Computed values

Crystal  Symmetry  System  Theory  Result
trigonal Al2 La1 Pb2  P-3m1  -  SevenNet-0 (machine-learned potential)  Voigt–Reuss–Hill shear modulus 12.84 GPa; isotropic Young's modulus in the Voigt–Reuss–Hill (VRH) scheme 35.07 GPa; elastic constant C11 63.22 GPa; elastic constant C12 34.00 GPa; elastic constant C13 32.04 GPa; elastic constant C33 68.45 GPa
platinum diselenide (PtSe2)  -  Bi_Pt center in a sheet, 8.33% Bi substitution  DFT (PBEsol)  work function φ 5.00 eV